DFT results

* Sr3InO (space group Pm-3m, cubic): r2SCAN+rVV10 magnetic moment 0.0 Bohr magnetons per atom
* Ti3AuO (space group Pm-3m, cubic): DFT-PBEsol (remark: the magnetic order is undecided) magnetic moment 0.2 Bohr magnetons per atom
* LuVO4 (lutetium orthovanadate) (space group C2/m, monoclinic): DFT-HSE06 magnetic moment 0.0 Bohr magnetons per atom
* Ga11RuSe30 (space group P1): r2SCAN+rVV10 (remark: the magnetic order is undecided) magnetic moment 0.0 Bohr magnetons per atom